Simulation summary

| Crystal | Space group | Case | Theory | Remark | Result |
|---|---|---|---|---|---|
| tetragonal Y$_2$NiAl$_4$Si$_2$ | I4/mmm | - | WC | doubtful: it includes the strain energy of another functional's geometry | formation energy -0.66 eV per atom |
| rhombohedral CoHfF$_6$ | R$\bar{3}$ | - | PBEsol+SOC | - | density of states within about 0.2 eV of the Fermi energy 0.922 states/eV per atom; maximum local spin moment 2.697 Bohr magnetons; largest single-atom μ$_{orb}$ (magnitude) 0.324 Bohr magnetons |
| rhombohedral La$_2$NiVO$_6$ | R$\bar{3}$ | - | DFT-r2SCAN | doubtful: the run may have ended in a false, metastable or unconverged electronic or spin state | density of states within about 0.2 eV of the Fermi energy 0.470 states/eV per atom; spin polarization near E$_F$ -100 % |
| orthorhombic lead(II) oxide | - | +0.8% uniaxial strain along [001] | rev-vdW-DF2 | doubtful | harmonic average of the effective mass of holes over crystal directions 2.102 m₀ |
| orthorhombic Cd$_3$Be$_2$Se$_5$ | Imm2 | - | DFT-PBEsol | - | modulus of rigidity (Hill average) 24.19 GPa; VRH Young's modulus 64.06 GPa; polycrystalline Poisson's ratio ν (Hill average) 0.324; longitudinal acoustic velocity (polycrystalline average) 4.148 km/s; transverse sound velocity v$_t$ of the polycrystalline aggregate 2.117 km/s |
| orthorhombic HfTiPd$_2$Ni$_2$Al$_2$ | Pmn2$_1$ | +2% biaxial strain in the (001) plane | AM05 | - | density of states within about 0.4 eV of the Fermi energy 0.695 states/eV per atom |
| MoRuGe | P-6m2 | - | DFT (LDA) | - | formation energy -0.19 eV per atom |
| triclinic BaIn | P$\bar{1}$ | - | DFT-PBEsol | - | atomic volume 36.1 Å3/atom |
| RuPt4NiAl4 | Amm2 | - | DFT-PBEsol | - | net magnetic moment μ 0.02 μ_B/atom |
| tetragonal K$_2$NaZnF$_6$ | I4/m | - | DFT-PBEsol | - | atomic volume 14.2 Å3/atom |
| rhombohedral Mn$_2$CrSnS$_6$ | R3 | - | SevenNet-0 (machine-learned potential) | - | lowest optical phonon frequency at Γ (imaginary shown as negative) 59.45 1/cm |
| FeMn4Ni4 | I4/mmm | - | DFT-r2SCAN | not the ground state; doubtful | density of states within about 0.2 eV of the Fermi energy 1.188 states/eV per atom |
| monoclinic Gd$_3$SbO$_3$ | C2/m | - | DFT-HSE06 | not the ground state | maximum local spin moment 6.933 Bohr magnetons |
| Na2IrBr5 | P4/mmm | - | DFT-r2SCAN | doubtful: the cells may be in different spin or electronic states, so their differences needn't come from the stated change | density of states within about 0.2 eV of the Fermi energy 0.432 states/eV per atom |
| cubic BaSrCrSnO$_6$ | F$\bar{4}$3m | -3% biaxial strain in the (001) plane | MACE-MPA-0 (machine-learned potential) | - | ΔE vs. the undeformed cell 14.09 meV per atom; average in-plane stress (tensile positive) -7.590 GPa |
| orthorhombic Si$_2$CN$_4$ | Aea2 | -4.5% biaxial strain in the (010) plane, other dimensions held | HSE06+BSE | - | binding energy of the first direct exciton 1.175 eV; 589 nm refractive index with excitonic contributions included 1.891 |
| Ba3SrMn2O6 | C2 | - | DFT-r2SCAN | - | atomic volume 16.7 Å3/atom |
| tetragonal MgSc$_2$TiO | P4/mmm | - | mBEEF | - | formation energy -1.18 eV per atom |
| trigonal ZnBi$_2$ | P$\bar{3}$m1 | - | vdW-DF2 | without LO-TO splitting | ω$_{max}$(Γ) 87 1/cm |
| SrCdTi2N4 | P4mm | - | DFT-HSE06 | - | atomic volume 13.7 Å3/atom |
| Nb3MoRu2 | P4/mmm | - | MACE-MPA-0 (machine-learned potential) | - | c$_{44}$ 58.42 GPa; polycrystalline Poisson's ratio ν (Hill average) 0.367; longitudinal acoustic velocity (polycrystalline average) 5.697 km/s; transverse sound velocity v$_t$ of the polycrystalline aggregate 2.614 km/s; Debye temperature from elastic wave velocities 345.0 K |
| WCu6Al5 | Cmmm | - | DFT-r2SCAN | doubtful: the k-mesh, or the interpolation on it, may be too coarse | unit cell dimension a 4.056 Å; b-axis lattice constant 12.64 Å; unit-cell parameter c 6.166 Å |
| trigonal CdRhF$_6$ | P$\bar{3}$1c | - | DFT-PBEsol | - | density of states within about 0.4 eV of the Fermi energy 0.609 states/eV per atom; spin polarization near E$_F$ -59.49 %; maximum local spin moment 0.663 Bohr magnetons |
| tetragonal Ga$_2$Al$_4$P$_3$Sb$_3$ | P$\bar{4}$m2 | - | DFT-r2SCAN | - | harmonic average of the effective mass of holes over crystal directions 0.214 m₀ |
| orthorhombic Ti$_3$TaCo$_4$Al$_4$ | Pmm2 | +1% biaxial strain in the (001) plane, other dimensions held | EAM (force field) | doubtful: it relaxed to a cell whose proportions differ from the given one's by over 8% | ΔE vs. the undeformed cell 2.532 meV per atom; average in-plane stress (tensile positive) 2.649 GPa |
| cubic MnCo$_2$Zn | Fm$\bar{3}$m | - | DFT-HSE06 | - | density of states within about 0.2 eV of the Fermi energy 0.318 states/eV per atom; spin polarization near E$_F$ -17.88 %; maximum local spin moment 3.973 Bohr magnetons |
| MoPd7 | I4/mmm | -1.5% biaxial strain in the (100) plane | MEAM (force field) | - | ΔE vs. the undeformed cell 3.664 meV per atom; average in-plane stress (tensile positive) -2.760 GPa |
| trigonal Hf$_2$TaS$_5$Te | P3m1 | +1.6% biaxial strain in the (0001) plane | rVV10 | - | density of states within about 0.2 eV of the Fermi energy 0.416 states/eV per atom; average in-plane stress (tensile positive) 2.189 GPa |
| monoclinic Rb$_2$CaZn$_2$S$_4$ | C2/m | - | DFT-r2SCAN | - | atomic volume 25.0 Å3/atom |
| rhombohedral Hf$_2$Co$_3$Ga | R$\bar{3}$m | - | DFT-r2SCAN | - | atomic volume 13.8 Å3/atom |
| RbGeCl3 | Amm2 | - | DFT-PBEsol | - | lowest optical phonon frequency at Γ (imaginary shown as negative) -86.06 1/cm |
| LuS2 | P21/c | - | PET-OMat-S (machine-learned potential) | - | atomic volume 19.0 Å3/atom |